| formula | system | theory | remark | result |
|---|---|---|---|---|
| breakdown of Zn(C₂H₅)₂* into Zn(C₂H₅)* and C₂H₅* on an Ru(0001) surface carrying a preadsorbed O layer of 9.8 atoms per nm² | in-plane cell area 1.02 nm² | harmonic transition-state theory on rev-vdW-DF2 | this method missed its lab check on clean surfaces' barriers; it may split as it lands; may be too fast, as any rise to the separated fragments isn't counted | decadic logarithm of the forward rate coefficient in s⁻¹ at 200 °C 12.6; decadic logarithm of the forward rate coefficient in s⁻¹ at 300 °C 12.6; decadic logarithm of the forward rate coefficient in s⁻¹ at 400 °C 12.7 |
| reaction Al(acac)(CH3)2* → Al(CH3)2* + acac* on Al/Cu-terminated η2-CuAl(001) (axes b < c < a) | acac: acetylacetonate | harmonic transition-state theory on r2SCAN+rVV10//rev-vdW-DF2 | the same calculation in rev-vdW-DF2 missed its lab check on barriers; only an estimate, as no saddle converged | decadic logarithm of the forward rate coefficient in s⁻¹ at 200 °C -0.7; decadic logarithm of the forward rate coefficient in s⁻¹ at 300 °C 2.0; decadic logarithm of the forward rate coefficient in s⁻¹ at 400 °C 3.9; log10 of the reverse rate constant in s⁻¹ at 300 °C, per site at unit coverages 8.1; reactive sticking coefficient at 300 °C (log10) 0.0 |
| the reaction Ir(EtCp)(cod)* → Ir(cod)* + (EtCp)* on Ir(111) precovered with 5.6 CO per nm² | 1.61 nm² cell, cod: 1,5-cyclooctadiene | harmonic transition-state theory on RPBE//rev-vdW-DF2 | the barrier may be too high, as the path starts above the reactants' lowest state; DFT didn't follow the whole path; may be too fast, as any rise to the separated fragments isn't counted; the reactant is unbound in this method, so this means little | decadic logarithm of the forward rate coefficient in s⁻¹ at 200 °C -7.0; decadic logarithm of the forward rate coefficient in s⁻¹ at 300 °C -3.6; decadic logarithm of the forward rate coefficient in s⁻¹ at 400 °C -1.3 |
| the reaction AlHF2* → AlF2* + H* on Al-terminated NiAl(100) | - | harmonic transition-state theory on rev-vdW-DF2 | this method missed its lab check on barriers | decadic logarithm of the forward rate coefficient in s⁻¹ at 200 °C 9.1; decadic logarithm of the forward rate coefficient in s⁻¹ at 300 °C 9.8; decadic logarithm of the forward rate coefficient in s⁻¹ at 400 °C 10.3; log10 of the reverse rate constant in s⁻¹ at 300 °C, per site at unit coverages 9.2; reactive sticking coefficient at 300 °C (log10) 0.0 |